First-principles data

formula; symmetry; case; functional; volume change [%]
LaCo2B2; #139; under 3 GPa; DFT (r2SCAN); -2.039